First-principles data

At the LDA level, paraelectric lithium niobate (R-3c, #167) shows a computed energy band gap of 2.5 eV. As measured, LiNbO3 (trigonal, R3c) has a band gap of 4.0 eV.
At the PET-OMat-S (machine-learned potential) level, Al3In4P3As4 (R3m, #160) ((0001) biaxial strain, ε = -1%) shows a cell volume per atom of 25 Å^3/atom.
At the rev-vdW-DF2 level, VReSe4 (P-6m2) (at 4.5 GPa) shows a cell volume per atom of 18 Å^3/atom.
According to HSE06@PBE, hafnia (Pbca, #61) has a computed energy band gap of 5.8 eV. In experiments on HfO2 (phase not stated), the band gap is 5.5 eV (bulk).
At the SevenNet-l3i5 (machine-learned potential) level, Sc2AlN3 (R3) (remark: without LO-TO splitting) shows an ω_max(Γ) of 661 cm⁻¹.
At the PW91 level, Pb6S5Se (P-6m2, #187) shows a formation energy of -0.6 eV per atom.
According to PET-OMat-S (machine-learned potential), Fe3CoPt4Ag4 (Pmm2) has a polycrystalline shear modulus in the Voigt-Reuss-Hill approximation of 54.86 GPa, an E_VRH of 145.7 GPa, a Poisson's ratio from the Hill-averaged bulk and shear moduli of 0.328, an isotropic aggregate VP of 4.043 km/s, a S-wave velocity of the polycrystalline material of 2.045 km/s and a Debye temperature from elastic wave velocities of 275.7 K.
At the revTPSS level, ordered Na0.5Li0.5BiO3 (R32, #155) (remark: doubtful: it includes the strain energy of another functional's geometry) shows a formation energy of -1.2 eV per atom.
According to PBE, CsCl-type CsBr (Pm-3m) (+2.4% biaxial strain in the (110) plane) has a cell volume per atom of 44 Å^3/atom.
At the PBE+D3(BJ) level, InSbTe3 (R3m, #160) shows a ħω_p (directional average) of 1.502 eV, a c-axis Drude plasma frequency of 1.551 eV, an orientationally averaged ρλ figure of merit of 101.1 10⁻¹⁶ Ω m², a basal-plane resistivity scaling figure of merit (ρ0λ) of 102.2 10⁻¹⁶ Ω m² and a bulk resistivity × MFP, c direction of 98.84 10⁻¹⁶ Ω m².
According to SCAN, HfTiCrN3 (I4mm, #107) has a net spin moment of 0.3 μB per atom.
According to PBE+D3(BJ), monoclinic indium monoselenide (C2/m, #12) (under an applied pressure of 1.5 GPa) has a lowest optical phonon frequency at Γ (imaginary shown as negative) of 40.64 cm⁻¹.